HfTiNi2Si2 (Amm2) by r2SCAN → cell volume per atom 14.4 Å3/atom
ScTl<sub>2</sub>BiS<sub>4</sub> (P2/m, #10) by r2SCAN → cell length a 6.911 angstrom, unit-cell parameter b 3.947 angstrom, length of lattice vector c 7.768 angstrom